Simulation summary

Q: What does r2SCAN+rVV10 give for CTe2 (P63/mmc)?
A: The density ρ is 7.119 g/cm3, the mean nearest-neighbour (NN) spacing is 2.510 Å, the cell parameter a is 3.291 Å, the lattice constant c is 13.29 Å and the min. NN distance for Te is 2.510 Å.

Task: estimate the HSE06 hybrid DFT result for TiNb$_2$WCo$_2$ (I4mm).
Answer: theoretical bandgap energy 0.0 eV

Q: What does PET-OMAD-S (machine-learned potential) give for Ag8In (I4/mmm) (remark: without LO-TO splitting)?
A: The highest-frequency Γ mode without LO–TO splitting is 153 1/cm.

Task: estimate the rev-vdW-DF2 result for HgCN2 (P21/c).
Answer: energy at which optical absorption first reaches 10 per micrometre 2.859 eV, reflectance R at λ = 589 nm 19.66 %, refractive index at 589 nm 2.593, k at 589 nm 0.032, refractive index at 193 nm 2.114 and k at 193 nm 1.264